First-principles data

1. HfZr2TiN4 (P4mm), W substituting for Zr (site 1 of 2), 1 in 8: PBEsol+DMFT maximum long-time d-shell magnetic moment in the paramagnetic phase 0.133 μ_B, largest instantaneous d-shell magnetic moment 1.444 μ_B
2. TiSn2S6 (P-31m), sheet, 1 layer: PBEsol+DMFT maximum long-time d-shell magnetic moment in the paramagnetic phase 0.061 μ_B, largest instantaneous d-shell magnetic moment 1.381 μ_B
3. Cu2Sb-type MnAlGe (P4/nmm): PBEsol+DMFT maximum long-time d-shell magnetic moment in the paramagnetic phase 1.794 μ_B, largest instantaneous d-shell magnetic moment 2.481 μ_B
4. orthorhombic CuSiO₃ (Pmma), Zn_Cu, 1/8 substitution: PBEsol+DMFT (remark: not the ground state) maximum long-time d-shell magnetic moment in the paramagnetic phase 0.860 μ_B, largest instantaneous d-shell magnetic moment 0.938 μ_B
5. orthorhombic ScNiAlO₄ (Imma), V_O⁰ (2-fold site), supercell of 28 atoms: PBEsol+DMFT (remark: not the ground state) maximum long-time d-shell magnetic moment in the paramagnetic phase 1.877 μ_B, largest instantaneous d-shell magnetic moment 1.916 μ_B
6. cubic ZrVCo₄ (F4̄3m): PBEsol+DMFT maximum long-time d-shell magnetic moment in the paramagnetic phase 1.226 μ_B, largest instantaneous d-shell magnetic moment 2.293 μ_B
7. cubic Y₂RhPd (Fm3̄m): PBEsol+DMFT maximum long-time d-shell magnetic moment in the paramagnetic phase 0.058 μ_B, largest instantaneous d-shell magnetic moment 1.177 μ_B, mass enhancement factor 1.037
8. orthorhombic MnSbS₂Cl (Pnma): PBEsol+DMFT (remark: not the ground state) maximum long-time d-shell magnetic moment in the paramagnetic phase 4.822 μ_B, largest instantaneous d-shell magnetic moment 4.840 μ_B
9. L12 CoPt₃, Nb_Co, with 25% niobium: PBEsol+DMFT maximum long-time d-shell magnetic moment in the paramagnetic phase 1.747 μ_B, largest instantaneous d-shell magnetic moment 1.946 μ_B
10. orthorhombic TiVN (Cmmm): PBEsol+DMFT maximum long-time d-shell magnetic moment in the paramagnetic phase 0.326 μ_B, largest instantaneous d-shell magnetic moment 1.889 μ_B, mass enhancement factor 1.356
11. monoclinic BaSrTiSe₄ (P2₁/m), Nb_Ti, 1/4 substitution: PBEsol+DMFT maximum long-time d-shell magnetic moment in the paramagnetic phase 0.879 μ_B, largest instantaneous d-shell magnetic moment 1.762 μ_B
12. hexagonal Mn₆BSiGe (P6̄): PBEsol+DMFT maximum long-time d-shell magnetic moment in the paramagnetic phase 2.689 μ_B, largest instantaneous d-shell magnetic moment 3.069 μ_B
13. tetragonal Rh₃Ga (I4/mmm): PBEsol+DMFT maximum long-time d-shell magnetic moment in the paramagnetic phase 0.122 μ_B, largest instantaneous d-shell magnetic moment 1.284 μ_B, mass enhancement factor 1.184
14. rhombohedral Ba₆Ni₅O₁₅ (R32), V_Ni⁰ (site 2 of 3), supercell of 26 atoms: PBEsol+DMFT maximum long-time d-shell magnetic moment in the paramagnetic phase 0.049 μ_B, largest instantaneous d-shell magnetic moment 1.148 μ_B
15. Fe7PtNi6 (P4/mmm), Co substituting for Ni (site 2 of 3), 16.7% Co: PBEsol+DMFT maximum long-time d-shell magnetic moment in the paramagnetic phase 2.263 μ_B, largest instantaneous d-shell magnetic moment 2.613 μ_B
16. tetragonal MnFe₂Pt (I4/mmm): PBEsol+DMFT (remark: not the ground state) maximum long-time d-shell magnetic moment in the paramagnetic phase 3.278 μ_B, largest instantaneous d-shell magnetic moment 3.509 μ_B
17. tetragonal TiTaSi(100) slab (P4/nmm), 10.7-Å-thick slab: PBEsol+DMFT maximum long-time d-shell magnetic moment in the paramagnetic phase 0.438 μ_B, largest instantaneous d-shell magnetic moment 1.687 μ_B, mass enhancement factor 1.237
18. YMnNi4 (F-43m), Zr substituting for Y, 1 in 4: PBEsol+DMFT maximum long-time d-shell magnetic moment in the paramagnetic phase 3.829 μ_B, largest instantaneous d-shell magnetic moment 3.930 μ_B
19. monoclinic Hf₃VS₄Se₄ (Pm): PBEsol+DMFT maximum long-time d-shell magnetic moment in the paramagnetic phase 1.134 μ_B, largest instantaneous d-shell magnetic moment 2.000 μ_B
20. cubic V₄AlS₈ (F4̄3m), O_S (3-fold site), with 12.5% oxygen: PBEsol+DMFT (remark: doubtful: the result may owe much to the strain of another method's geometry) maximum long-time d-shell magnetic moment in the paramagnetic phase 1.152 μ_B, largest instantaneous d-shell magnetic moment 2.057 μ_B
21. orthorhombic NiCN₂ (Cmcm): PBEsol+DMFT maximum long-time d-shell magnetic moment in the paramagnetic phase 1.707 μ_B, largest instantaneous d-shell magnetic moment 1.794 μ_B
22. Fe3Ir (P4/mmm), Ni substituting for Ir, 1 in 8: PBEsol+DMFT maximum long-time d-shell magnetic moment in the paramagnetic phase 2.389 μ_B, largest instantaneous d-shell magnetic moment 2.677 μ_B
23. tetragonal RuCo₈ (I4/mmm): PBEsol+DMFT maximum long-time d-shell magnetic moment in the paramagnetic phase 0.550 μ_B, largest instantaneous d-shell magnetic moment 1.573 μ_B, mass enhancement factor 1.905
24. tetragonal Hf₂TaNbC₄ (I4/mmm): PBEsol+DMFT maximum long-time d-shell magnetic moment in the paramagnetic phase 0.076 μ_B, largest instantaneous d-shell magnetic moment 1.653 μ_B
25. cubic Fe₃Si (Fm3̄m), Li_Si, 1/8 substitution: PBEsol+DMFT maximum long-time d-shell magnetic moment in the paramagnetic phase 2.243 μ_B, largest instantaneous d-shell magnetic moment 2.544 μ_B
26. CoNiCu2 (P-6m2), Zn substituting for Cu (next to 6 Cu and 6 Ni), 25% Zn: PBEsol+DMFT maximum long-time d-shell magnetic moment in the paramagnetic phase 1.081 μ_B, largest instantaneous d-shell magnetic moment 1.676 μ_B
27. rock-salt CoO (Fm-3m): PBEsol+DMFT maximum long-time d-shell magnetic moment in the paramagnetic phase 2.859 μ_B, largest instantaneous d-shell magnetic moment 2.883 μ_B
28. perovskite InCrO₃(100) slab, 5.4-Å-thick slab: PBEsol+DMFT (remark: not the ground state) maximum long-time d-shell magnetic moment in the paramagnetic phase 2.872 μ_B, largest instantaneous d-shell magnetic moment 3.020 μ_B
29. Mn23C6 (Fm-3m): PBEsol+DMFT maximum long-time d-shell magnetic moment in the paramagnetic phase 1.088 μ_B, largest instantaneous d-shell magnetic moment 2.298 μ_B
30. orthorhombic Sr₃CaFe₄O₁₂ (Amm2), K_Sr (site 3 of 3), 1/6 substitution: PBEsol+DMFT maximum long-time d-shell magnetic moment in the paramagnetic phase 3.539 μ_B, largest instantaneous d-shell magnetic moment 3.727 μ_B
31. monoclinic LiRuO₃ (C2/m): PBEsol+DMFT maximum long-time d-shell magnetic moment in the paramagnetic phase 0.316 μ_B, largest instantaneous d-shell magnetic moment 1.708 μ_B, mass enhancement factor 1.335
32. Ta2VFe (Pm-3m): PBEsol+DMFT maximum long-time d-shell magnetic moment in the paramagnetic phase 0.326 μ_B, largest instantaneous d-shell magnetic moment 1.846 μ_B, mass enhancement factor 1.287